DFT results

HSE06 at r²SCAN's lattice gives N_i in 2H-aluminum nitride (charge -3, Cs symmetry) a bond length N-Al (the shortest at the defect) of 1.782 Å.
PBEsol at r²SCAN's lattice predicts that the (Hf_Al + N_O) complex in rhombohedral lanthanum aluminate (No. 167) (charge 0, C1 symmetry) (remark: the structure changed as it relaxed) has a bond length N-Al (at the defect) of 1.865 Å.